Computed values

- Ti at the fcc Cu Σ17(410)[001] symmetric tilt grain boundary, one solute atom per 0.79 nm²: r²SCAN (remark: not checked against measurements) free-surface segregation energy from a substitutional site in bulk Cu (negative if bound) (solute left where the cleavage finds it) 0.15 eV